1. zinc-blende SiGe (F-43m), interstitial O next to interstitial O, an ordered alloy, charge 0, Cs symmetry, atom: one of the defect's two O, with 1 Si and 1 Ge as neighbours: r2SCAN meta-GGA bond angle Si-O-Ge 128 degrees